## amorphous InGaZnO4 (cooled at 270 K/ps), O atom (neighbours Zn at 1.94 Å (which has 4 O), In at 2.05 Å (5 O), In at 2.06 Å (5 O)), defect-free, quenched sample 2
LAK ΔSCF on r2SCAN geometries results
remark: not checked against measurements; a learned potential made the glass
O 1s chemical shift in binding energy, referenced to the average of all O sites in the defect-free film: -0.80 eV

## quartz (SiO2) in P3_221, Al on the Si site paired with an O vacancy defect, charge +1, atom: O with 3 Si at 1.77 to 1.82 Å, 1.8 Å from the defect
r2SCAN ΔSCF results
remark: such values missed their lab check; an unsure alignment
O 1s BE shift vs. pristine crystal: 3.02 eV
initial-state component of the oxygen 1s XPS chemical shift, referenced to the defect-free host: 3.42 eV